Simulation summary

When the Sn_Si defect (site 1 of 2) in Hf₅Si₄ [P4₁2₁2, tetragonal] (on 1 of 16 sublattice sites) is calculated with DFT (r2SCAN), the substitutional energy is 1.69 eV.
We ran rMS-RPBEl on Cs₂PbSbH(010) [P2₁/m, monoclinic] (9.3-Å-thick slab) (remark: doubtful: it includes the strain energy of another functional's geometry) and found that its surface energy γ is 0.21 J/m2.
We ran EAM (force field) on Pd₄Ag₅ [I4/mmm, tetragonal] (remark: without LO-TO splitting) and found that its highest-frequency Γ mode without LO–TO splitting is 175 1/cm.
When Mg₂Zn₂S₃Te [Cm, monoclinic] is calculated with hybrid DFT (HSE06), the volume is 23.5 Å^3/atom.